ZrVAg (P4/nmm), (100) surface, 10.7 Å film | PET-OMat-S (machine-learned potential) | surface energy γ: 1.53 J/m2
Ti4Mo3 (C2/m), (110)-oriented surface, 8.0 Å slab | LDA (remark: doubtful: it includes the strain energy of another functional's geometry) | surface energy γ: 2.49 J/m2